Compound; System; Theory; Remark; Segregation energy from its most stable site in bulk Mo (negative if bound) [eV]
interstitial O at the asymmetric 48.9° grain boundary (1 -4 0)/(-10 -2 7) (Σ51) in bcc Mo; site ranked 23 of 121 from the most stable by a learned potential, 0.81 solute atoms per nm²; RPBE; not checked against measurements; -2.10